{"formula": "AgAlSnTe4", "sg": "I-4, tetragonal", "xc": "r2SCAN+rVV10", "Ag c-axis RMS displacement at 298 K [Å]": 0.153, "root mean square atomic displacement (Ag, ⊥ c, 298 K) [Å]": 0.160, "Al c-axis RMS displacement at 298 K [Å]": 0.119, "root mean square atomic displacement (Al, ⊥ c, 298 K) [Å]": 0.135, "Sn c-axis RMS displacement at 298 K [Å]": 0.117, "root mean square atomic displacement (Sn, ⊥ c, 298 K) [Å]": 0.119}
{"formula": "Co4Si", "sg": "I4/m, tetragonal", "xc": "r2SCAN with spin–orbit coupling", "orbital moment per Si atom (M ∥ c) [Bohr magnetons]": -0.002, "orbital moment per Si atom (M ∥ a) [Bohr magnetons]": -0.003}
{"formula": "La3TaN4", "sg": "Pmn21", "xc": "r2SCAN", "energy above the convex hull [meV per atom]": 46}
{"formula": "CoPt5", "sg": "P4/mmm, tetragonal", "xc": "r2SCAN with spin–orbit coupling", "magnetocrystalline anisotropy K [MJ/m³]": 3.71, "E_MAE [meV per magnetic atom]": 2.0, "magnetocrystalline anisotropy field μ₀H_A [T]": 18, "magnetic hardness parameter": 4.15, "BH_max limit [kJ/m³]": 54}
{"formula": "ordered Hf0.5Ti0.5Ir", "sg": "Cmcm, orthorhombic", "xc": "r2SCAN", "zz component of the Ir electric-field-gradient tensor in its principal axis system [×10²¹ V/m²]": -4.85, "asymmetry parameter of the electric field gradient at Ir": 0.34, "Ir quadrupolar coupling constant C_Q (absolute value) [MHz]": 95.7, "highest pure quadrupole resonance frequency of iridium [MHz]": 48.8}
{"formula": "TaCoIrPt", "sg": "Pmmm", "xc": "r2SCAN", "zz component of the Pt electric-field-gradient tensor in its principal axis system [×10²¹ V/m²]": -8.76, "asymmetry parameter of the electric field gradient at Pt": 0.80}
{"formula": "Ra2DyCu2CoO7", "sg": "Pmmm, orthorhombic", "xc": "HSE06", "remark": "4f moments left out", "largest sphere-integrated Co moment magnitude [Bohr magnetons]": 1.69, "largest sphere-integrated Cu moment magnitude [Bohr magnetons]": 0.67}
{"formula": "BaCoIrGe2", "sg": "I-4m2, tetragonal", "xc": "r2SCAN", "zz component of the Ir electric-field-gradient tensor in its principal axis system [×10²¹ V/m²]": 10.3, "asymmetry parameter of the electric field gradient at Ir": 0.09, "Ir quadrupolar coupling constant C_Q (absolute value) [MHz]": 204, "highest pure quadrupole resonance frequency of iridium [MHz]": 102}
{"formula": "Cs4Rb2AuO", "sg": "Cm, monoclinic", "xc": "r2SCAN", "ρλ figure of merit along the worst transport axis [×10⁻¹⁶ Ω m²]": 146, "current spin polarization [%]": -6}
{"formula": "Ni5Sb", "sg": "Cmmm, orthorhombic", "xc": "r2SCAN with spin–orbit coupling", "BH_max limit [kJ/m³]": 15}
{"formula": "AgNiPdO4", "sg": "Imma, orthorhombic", "xc": "r2SCAN+U", "universal anisotropic index": 3.3}
{"formula": "CsAuBr2F", "sg": "I4/mmm", "xc": "r2SCAN+rVV10 shifted to the HSE06 gap", "real part of the complex refractive index at 589 nm": 1.13}
{"formula": "YCuOSe", "sg": "P4/nmm", "case": "V on Cu's site", "xc": "DD-RSH-CAM", "transition level ε(2+/1+) measured from the VBM [eV]": 0.55, "transition level ε(0/1−) measured down from the CBM [eV]": 0.47}
{"formula": "CoAlF5", "sg": "Immm", "xc": "r2SCAN+U", "energy of the next same-spin conduction band above the lowest conduction band [eV]": 0.87, "density-of-states mass m_d* for holes [mₑ]": 39, "effective density of states in the valence band at room temperature [cm^-3]": 6.2e+21, "separation of the two highest valence bands in the VBM spin channel [eV]": 0.44}
{"formula": "C49 zirconium disilicide (010) on tetragonal indium sulfide (001)", "xc": "r2SCAN+rVV10", "interface dipole (ID) [eV]": -0.72}
{"formula": "Sc2C", "sg": "Cmcm", "xc": "r2SCAN", "zz component of the C electric-field-gradient tensor in its principal axis system [×10²¹ V/m²]": 0.73, "asymmetry parameter of the electric field gradient at C": 0.70}
{"formula": "Mg2MnTcN4", "sg": "P2", "xc": "r2SCAN", "effective mass of electrons [mₑ]": 1.40}
{"formula": "BaCa3Zn3", "sg": "R-3m, rhombohedral", "xc": "r2SCAN", "zz component of the Ba electric-field-gradient tensor in its principal axis system [×10²¹ V/m²]": 5.55, "asymmetry parameter of the electric field gradient at Ba": 0.00, "Ba quadrupolar coupling constant C_Q (absolute value) [MHz]": 31.6, "highest pure quadrupole resonance frequency of barium [MHz]": 15.8, "zz component of the Ca electric-field-gradient tensor in its principal axis system [×10²¹ V/m²]": -1.45, "asymmetry parameter of the electric field gradient at Ca": 0.69}
{"formula": "Sr5Ge2N6", "sg": "C2/c, monoclinic", "case": "Ge self-interstitial, Δμ from equilibrium with the host's decomposition products", "xc": "r2SCAN with HSE06 band edges", "ΔE_f(q = +4) with the Fermi energy at the VBM [eV]": -1.00, "ΔE_f(q = +3) with the Fermi energy at the VBM [eV]": -0.08, "ΔE_f(q = +2) with the Fermi energy at the VBM [eV]": 0.78}
{"formula": "Lu2O3", "sg": "R-3c, rhombohedral", "case": "holes", "xc": "HSE06 with spin–orbit coupling", "600 K Seebeck coefficient when doped to 1e+18 carriers per cubic centimeter [μV/K]": 880, "600 K Seebeck coefficient when doped to 1e+19 carriers per cubic centimeter [μV/K]": 681, "600 K Seebeck coefficient when doped to 1e+20 carriers per cubic centimeter [μV/K]": 483, "600 K Seebeck coefficient when doped to 1e+21 carriers per cubic centimeter [μV/K]": 285}
{"formula": "C12H20AuN3Se", "sg": "P-1, triclinic", "case": "197Au Mössbauer parameters", "xc": "r2SCAN+rVV10", "Au quadrupole splitting [mm/s]": -7.41, "zz component of the Au electric-field-gradient tensor in its principal axis system [×10²¹ V/m²]": -69.4, "asymmetry parameter of the electric field gradient at Au": 0.19}
{"formula": "ε-Bi2O3", "sg": "Pccn, orthorhombic", "case": "O self-interstitial, in the growth environment that most promotes this defect", "xc": "r2SCAN with HSE06 band edges", "remark": "further charges may be stable", "formation energy for E_F in the middle of the band gap [eV]": 1.30}
{"formula": "Y3Co4Ga4", "sg": "I-43m, cubic", "xc": "r2SCAN with spin–orbit coupling", "magnetocrystalline anisotropy K [MJ/m³]": 0.039, "E_MAE [meV per magnetic atom]": 0.012}
{"formula": "Ba3HfF10", "sg": "Cmcm, orthorhombic", "case": "Ta-for-Hf substitution, in the growth environment that most promotes this defect", "xc": "r2SCAN with HSE06 band edges", "formation energy for E_F in the middle of the band gap [eV]": -1.58}